DFT results

| Formula | Space group | Method | Energy above the ground-state hull [meV per atom] | Cohesive energy (E_coh) [eV atom⁻¹] | Density [g cm⁻³] |
|---|---|---|---|---|---|
| C7H13N13O5 | P-1, triclinic | r²SCAN+rVV10 | 333 | 4.41 | 1.68 |
| CaHBr2 | C2/m, monoclinic | r²SCAN+rVV10 | 18 | 3.59 | 3.15 |